1. monoclinic C$_{12}$H$_{10}$Cl$_2$Cu$_2$N$_2$ (space group P2$_1$/c): r²SCAN + SOC valence spin splitting 0.00 meV, valence spin splitting coefficient α 0.00 eV Å, conduction spin splitting 0.00 meV, conduction spin splitting coefficient α 0.00 eV Å
2. orthorhombic Sr$_2$ScAlO$_5$ (space group Ima2): r²SCAN + SOC valence spin splitting 0.00 meV, conduction spin splitting 0.00 meV
3. monoclinic Cs$_6$OS$_2$ (space group P2$_1$/c): r²SCAN + SOC valence spin splitting 0.00 meV, valence spin splitting coefficient α 0.00 eV Å, conduction spin splitting 0.00 meV, conduction spin splitting coefficient α 0.00 eV Å
4. orthorhombic LiAcCd$_2$O$_4$ (space group Cmcm): r²SCAN + SOC valence spin splitting 0.00 meV, valence spin splitting coefficient α 0.00 eV Å, conduction spin splitting 0.00 meV, conduction spin splitting coefficient α 0.00 eV Å